First-principles data

- Ru₂Ta₃ in P4/mmm, No. 123, at 1.5 GPa: PBE DOS near EF (about ±0.2 eV) 0.942 states/eV per atom
- Al₂Au₃Ni₃ in R3m, No. 160, at 20 GPa: r2SCAN calculated electronic band gap 0.0 eV
- Fe7Ge4 in P-6m2, -1% biaxial strain in the (11-20) plane: PBE perpendicular strain ε⊥ along the (112̄0) normal 0.823 %
- β-Zr₂N₂S, +3% uniaxial strain along [1-100]: LDA effective mass of electrons 0.44 m0
- Ti₅SiN₈ in F4̄3m, No. 216, +2% biaxial strain in the (001) plane: PBEsol calculated smallest direct gap 0.252 eV
- Ni₂PdCo in Pmm2, No. 25: EAM (force field) wavenumber of the lowest-lying optical phonon at the Brillouin zone centre (negative if imaginary) 105.3 cm^-1
- Na₂Sb₄O₁₁ in R3̄c, No. 167: r2SCAN (remark: doubtful) calculated electronic band gap 1.7 eV
- HgZnTe2 in P-4m2: MACE-MPA-0+D3(BJ) (machine-learned potential) wavenumber of the lowest-lying optical phonon at the Brillouin zone centre (negative if imaginary) 26.31 cm^-1